Simulation summary

a shorted capacitor of polar (Pca21) Hf0.5Zr0.5O2 (001) between Ti-ended TiN(111) electrodes, 8 cation planes thick, ordered alloy, rock-salt TiN strained to fit the film, single domain, polarization counted from cubic fluorite, with Ge in place of all the outermost cations at its top interface / LDA on r2SCAN+rVV10 geometries (remark: not checked against measurements; an interface reacted) / ΔΦ_Bn (mean of top and bottom interfaces, up minus down polarization): -0.05 eV / E_up − E_down per unit area: -0.76 J m-2
short-circuited RuO2(100)/Hf0.5Zr0.5O2(001)/RuO2(100) capacitor with a polar Pca2_1 film and O-terminated electrodes, 8 cation planes thick, ordered alloy, rutile RuO2 strained to fit the film, abrupt single-domain model, polarization counted from cubic fluorite, with 1 O added for each outermost cation at its top interface / LDA on r2SCAN+rVV10 geometries (remark: not checked against measurements; carriers spilled into the film in r2SCAN+rVV10, so barriers and fields reflect a pinned band edge, not the interface; sensitive to spin) / ΔΦ_Bn (mean of top and bottom interfaces, up minus down polarization): 1.29 eV
a shorted capacitor of polar (Pca21) Hf0.5Zr0.5O2 (001) between W(110) electrodes, 8 cation planes thick, ordered alloy, bcc W strained to fit the film, abrupt single-domain model, polarization counted from cubic fluorite, with V in place of all the outermost cations and 1/2 O added for each outermost cation at its top interface / LDA on r2SCAN+rVV10 geometries (remark: not checked against measurements; sensitive to spin) / ΔΦ_Bn (mean of top and bottom interfaces, up minus down polarization): 0.02 eV